First-principles data

am-InGaZnO4, O atom (neighbours Ga at 1.83 Å (which has 4 O), In at 2.11 Å (6 O), In at 2.18 Å (6 O), In at 2.27 Å (6 O)), quenched structure 5, no defects / r²SCAN (remark: not checked against measurements; a learned potential made the glass) / O 1s binding energy shift in the initial-state approximation, relative to the O mean in the pristine film: 0.20 eV